Computed values

When the gas-phase ligand exchange Ir(EtCp)(cod) + AlCl3 → Ir(cod)Cl + Al(EtCp)Cl2 (cod: 1,5-cyclooctadiene) is calculated with collision-limit rate theory on r2SCAN-D4//ωB97X-D3(BJ) (remark: not checked against measurements; no saddle was found, and the real rate may be far lower; one step's saddle wasn't found in DFT), the upper bound on log10 k$_{HPL}$ at 100 °C (k in cm³/molecule/s) is -27.5, the upper bound on log10 k$_{HPL}$ at 200 °C (k in cm³/molecule/s) is -23.3, the upper bound on log10 k$_{HPL}$ at 300 °C (k in cm³/molecule/s) is -20.5 and the upper bound on log10 k$_{HPL}$ at 400 °C (k in cm³/molecule/s) is -18.6.
When the gas-phase protolysis Ta(CH3O)2F3 + CH3OH → Ta(CH3O)3F2 + HF is calculated with collision-limit rate theory on PW6B95-D3(BJ)//ωB97X-D3(BJ) (remark: the same calculation in ωB97M-V missed its lab check on rates; no saddle was found, and the real rate may be far lower), the upper bound on log10 k$_{HPL}$ at 100 °C (k in cm³/molecule/s) is -13.8, the upper bound on log10 k$_{HPL}$ at 200 °C (k in cm³/molecule/s) is -13.1, the upper bound on log10 k$_{HPL}$ at 300 °C (k in cm³/molecule/s) is -12.7 and the upper bound on log10 k$_{HPL}$ at 400 °C (k in cm³/molecule/s) is -12.3.
When the gas-phase ligand-exchange reaction HfHCl$_3$ + BH$_3$ → HfH$_2$Cl$_2$ + BH$_2$Cl is calculated with collision-limit rate theory on r2SCAN-D4//ωB97X-D3(BJ) (remark: not checked against measurements; no saddle was found, and the real rate may be far lower; the pair may be trapped as a complex), the upper bound on log10 k$_{HPL}$ at 100 °C (k in cm³/molecule/s) is -24.4, the upper bound on log10 k$_{HPL}$ at 200 °C (k in cm³/molecule/s) is -20.9, the upper bound on log10 k$_{HPL}$ at 300 °C (k in cm³/molecule/s) is -18.7 and the upper bound on log10 k$_{HPL}$ at 400 °C (k in cm³/molecule/s) is -17.1.
When the protolysis reaction RhCl(PF3)2(g) + HN(CH3)2(g) → Rh(N(CH3)2)(PF3)2(g) + HCl(g) is calculated with collision-limit rate theory on r2SCAN-D4//ωB97X-D3(BJ) (remark: the same calculation in ωB97M-V missed its lab check on rates; no saddle was found, and the real rate may be far lower; the pair may be trapped as a complex), the upper bound on log10 k$_{HPL}$ at 100 °C (k in cm³/molecule/s) is -18.1, the upper bound on log10 k$_{HPL}$ at 200 °C (k in cm³/molecule/s) is -16.5, the upper bound on log10 k$_{HPL}$ at 300 °C (k in cm³/molecule/s) is -15.5 and the upper bound on log10 k$_{HPL}$ at 400 °C (k in cm³/molecule/s) is -14.8.